First-principles data

clean Cu(111) vs. β-Si3N4(0001) bearing 6.0 OH/nm² and 6.0 NH/nm², initial uptake of trichloro(cyclopentadienyl)hafnium with no inhibitor, precursor supplied at 10 Pa / transition-state theory on rev-vdW-DF2//r2SCAN+rVV10 (no better than guessing on published processes) (remark: this method missed its lab check on sticking probabilities; first steps on ideal surfaces, not a film's selectivity; the limits are for a further step that takes 1 s or no time; the slab has a lower form; this approach missed its lab check on selectivity) / lower limit of log10 of the uptake rate on Cu(111) over that on hydroxylated Si3N4 (150 °C): -3.3 / lower limit of log10 of the uptake rate on Cu(111) over that on hydroxylated Si3N4 (250 °C): -4.9 / lower limit of log10 of the uptake rate on Cu(111) over that on hydroxylated Si3N4 (350 °C): -6.0 / upper limit of log10 of the uptake rate on Cu(111) over that on hydroxylated Si3N4 (150 °C): 6.2 / upper limit of log10 of the uptake rate on Cu(111) over that on hydroxylated Si3N4 (250 °C): 5.6 / upper limit of log10 of the uptake rate on Cu(111) over that on hydroxylated Si3N4 (350 °C): 4.9